Computed values

DD-RSH-CAM gives Re on Al's site in zinc-blende AlP in F-43m a distance between Re and its nearest neighbor P in the -1 charge state of 2.31 Å and a rhenium displacement from the lattice site in the -1 charge state of 0.08 Å.
rev-vdW-DF2 predicts that the band of the O-H stretch of weakly hydrogen-bonded OH bonded to Si (the higher in wavenumber of 2 such; 2 modes per cell) at the reacting site before the step O-H* + Hf(NEtMe)4 → O-Hf(NEtMe)3* + HNEtMe on α-cristobalite SiO2(101) with 4.9 single silanols per nm² (1.6 nm² cell) has a mean length of the bonds involved in the stretch of 0.976 Å.
harmonic transition-state theory on RPBE//rev-vdW-DF2 predicts that the reaction SiH2Cl2* → SiH2Cl* + Cl* on Si-terminated MnP-type RhSi(011) (axes b < a < c) precovered with 12.6 Si per nm² (1.58 nm² cell) (remark: the search may have missed a lower arrangement of the layer; the reactant is unbound in this method, so this means little) has a log10 of the rate constant of the forward reaction in s⁻¹ at 200 °C of 4.0, a log10 of the rate constant of the forward reaction in s⁻¹ at 300 °C of 5.4 and a log10 of the rate constant of the forward reaction in s⁻¹ at 400 °C of 6.4.
r2SCAN meta-GGA predicts that an O atom (bonded to 2 In and 1 Ga; 2.84 Å from the defect) at an O vacancy holding one H (charge -1; as H on metal; the missing O was bonded to 2 In and 2 Ga; nearest metals Ga at 1.6 Å, Ga at 1.7 Å, In at 2.5 Å, In at 2.9 Å and In at 3.5 Å) in amorphous mixed oxide of indium, gallium and zinc in the atomic proportions 3:2:1 (remark: such values missed their lab check; a learned potential made the glass; metals trap two of the electrons, and in HSE06 such forms are almost never as stable as charge +1; includes a lasting rearrangement of the glass) has a ¹⁷O C_Q of 3.61 MHz and an electric field gradient asymmetry parameter of 0.36.